| crystal | system | functional | remark | result |
|---|---|---|---|---|
| tetragonal AgGaSe₂(103)/tetragonal CuInSe₂(103) heterojunction, lattice match 2 | - | r2SCAN+rVV10 with HSE06 band edges | not checked against measurements | VBO (AgGaSe₂ − CuInSe₂) -0.32 eV; CBO (AgGaSe₂ − CuInSe₂) 0.32 eV |
| cubic ScAl₃(100)/trigonal SrMg₂N₂(101̄1) | - | r2SCAN+rVV10 | - | closest atomic contact across the interface 1.86 Å; dipole potential step across the interface 1.89 eV |
| monolayer CdPSe₃ stacked on monolayer PtSe₂ | - | HSE06 with r2SCAN's spin-orbit shift | - | calculated band gap Eg of PtSe₂ 1.741 eV; calculated band gap Eg of CdPSe₃ 2.368 eV |
| Y in place of Ni at the interface of NiSi(001) on Si(001) | 1.12×10¹⁴ per cm² | DFT-HSE06 | another sort of site lies lower; an idealized interface; the same calculation in r2SCAN failed its lab check | Schottky barrier height for electrons, φBn 0.62 eV; hole barrier height 0.53 eV |
| Hg0.625Mg0.375S/ZnSe on GaAs(001) | - | HSE06 + SOC | - | CBO (ZnSe − Hg₀.₆₂₅Mg₀.₃₇₅S) 1.090 eV; VBO (Hg₀.₆₂₅Mg₀.₃₇₅S − ZnSe) -0.305 eV; calculated band gap Eg of Hg₀.₆₂₅Mg₀.₃₇₅S 1.533 eV; calculated band gap Eg of ZnSe 2.318 eV |
| S substituting for Si at the CoSi₂(110)/Si(110) interface | 1.59×10¹⁴ cm⁻² | DFT-HSE06 | the contact is strongly strained; an idealized interface; the same calculation in r2SCAN failed its lab check | segregation energy relative to bulk silicon -1.63 eV; ΔE_seg (CoSi₂ bulk → interface) -0.51 eV; site energy inside CoSi₂ with respect to that inside Si -1.12 eV |
| cubic YbIn(110)/cubic GaN(110) | - | r2SCAN+rVV10 | this method failed a lab check: work of separation | W_sep 2.01 J m⁻² |
| rhombohedral Zr₃O(0001)/rhombohedral Ba₃V₂O₈(0001) Schottky contact | - | r2SCAN+rVV10 with HSE06 band edges | this method failed a lab check: a barrier's change between two metals on one substrate | Schottky barrier Φn 0.44 eV; Schottky barrier Φp 4.91 eV |
| KNbO₃/Sr₀.₅Ca₀.₅SnO₃ heterostructure on BaGeO₃(001) | - | a dielectric-dependent hybrid + SOC | this method failed a lab check: barrier for electrons | CBO (Sr₀.₅Ca₀.₅SnO₃ − KNbO₃) 1.361 eV |
| GaAs(001)/Hf₄CuSi₄ interface | - | r2SCAN with HSE06 band edges | this method failed its lab check | Schottky barrier Φn 0.73 eV; Schottky barrier Φp 0.49 eV |
| CaGe2 on 4H-SiC(000-1) | - | r2SCAN with HSE06 band edges | this method failed its lab check | Schottky barrier Φn 2.92 eV; Schottky barrier Φp 0.22 eV |
| P63/mmc Ti2AlN(0001) on Fd-3m MgAl2O4(111) | - | r2SCAN+rVV10 | this method failed a lab check: work of separation | W_sep 2.91 J m⁻² |
| K₀.₅Ag₀.₅Ta₀.₅Nb₀.₅O₃/LaGaO₃ heterostructure on K₀.₅Ag₀.₅Ta₀.₅Nb₀.₅O₃(001) | - | a dielectric-dependent hybrid + SOC | this method failed a lab check: barrier for electrons | CBO (LaGaO₃ − K₀.₅Ag₀.₅Ta₀.₅Nb₀.₅O₃) 2.112 eV |
| trigonal HfTe₂(0001)/tetragonal Zr₂Ni(110) | - | r2SCAN+rVV10 | - | W_sep 1.78 J m⁻²; closest atomic contact across the interface 2.81 Å; contact potential difference V_CPD 1.37 eV |
| Ba₀.₅Sr₀.₅Hf₀.₇₅Ti₀.₂₅O₃/KNbO₃ heterostructure on Ba₀.₅Sr₀.₅Hf₀.₇₅Ti₀.₂₅O₃(001) | - | a dielectric-dependent hybrid + SOC | this method failed a lab check: barrier for electrons | CBO (KNbO₃ − Ba₀.₅Sr₀.₅Hf₀.₇₅Ti₀.₂₅O₃) -1.347 eV |
| rhombohedral LiPb(112̄0)/cubic La₂Zr₂O₇(110) | - | r2SCAN+rVV10 | - | closest atomic contact across the interface 1.81 Å; dipole potential step across the interface 1.05 eV |